r2SCAN+rVV10 predicts that Fm-3m PbSe(100) on Ibam SiS2(010) has a work of separation of 0.224 J/m², a shortest distance across of 3.43 Å and an interface dipole of 0.119 eV.

r2SCAN+rVV10 gives the CoSi2(111)/HgPo(100) interface a work of separation of 1.47 J/m², a shortest distance across of 2.68 Å and a contact potential of 0.423 eV.

r2SCAN+rVV10 predicts that the CdBr2(0001) [4H polytype]/hexagonal MoTe2(0001) interface has a work of separation of 0.218 J/m², a shortest distance across of 3.80 Å and an interface dipole of -0.0389 eV.

r2SCAN+rVV10 predicts that the Ti(10-11)/cubic CuI(110) interface (remark: this method failed a lab check: work of separation) has a work of separation of 1.93 J/m².

r2SCAN+rVV10 gives the BeO(10-10)/MgB4(001) interface a work of separation of 1.45 J/m², a shortest distance across of 2.07 Å and an interface dipole of -0.264 eV.

r2SCAN+rVV10 gives the LiF(100)/NaF(100) interface a work of separation of 0.267 J/m², a shortest distance across of 2.04 Å and an interface dipole of -0.0621 eV.

r2SCAN+rVV10 gives Pm-3m ScPt(110) on Fddd InOF(011) (remark: this method failed a lab check: work of separation) a work of separation of 2.33 J/m².

r2SCAN+rVV10 gives the SrTiO3(110)/LaGaO3(100) interface a work of separation of 3.07 J/m², a shortest distance across of 1.95 Å and an interface dipole of -0.0497 eV.

r2SCAN+rVV10 gives the LiCl(100)/tetragonal GeO2(100) interface a work of separation of 0.198 J/m², a shortest distance across of 2.39 Å and an interface dipole of 0.143 eV.

r2SCAN+rVV10 gives I4/mmm Gd2BiO2(103) on Fm-3m TiN(100) a work of separation of 1.22 J/m², a shortest distance across of 2.01 Å and a contact potential of 0.779 eV.

r2SCAN+rVV10 gives the MgBr2(0001)/MgAl2Se4(0001) interface a work of separation of 0.208 J/m², a shortest distance across of 3.94 Å and an interface dipole of -0.0797 eV.

r2SCAN+rVV10 predicts that F-43m GaAs(110) on I4/mmm Sm2O2Te(103) has a work of separation of 0.664 J/m², a shortest distance across of 1.96 Å and an interface dipole of 1.02 eV.